Simulation summary

formula  space group  theory  bulk resistivity times mean free path along the axis where the product is largest [×10⁻¹⁶ Ω m²]
TaNb₂In  Cmmm, #65  r²SCAN  15.8
BaAgAu₂Sn  I4̄m2, #119  r²SCAN  31.7
Pd2AuZn5  I4/mmm  r²SCAN  12.9
SrPt₂In₃  Cmcm, #63  r²SCAN  33.1
Sc₂MgAu  P4/mmm, #123  r²SCAN  21.7
CrMnRu₄Ga₂  P4/mmm, #123  r²SCAN  19.9
Ag₂Ga₇  P3̄1m, #162  r²SCAN  9.90
Pd₈Cu₂Si  C2/m, #12  r²SCAN  22.8